DFT results

| Formula | Space group | Theory | Remark | ω_max(Γ) [cm⁻¹] |
|---|---|---|---|---|
| BaSrZr2O6 | Amm2, No. 38 | rigid-ion Morse (force field) | doubtful; without LO-TO splitting | 871 |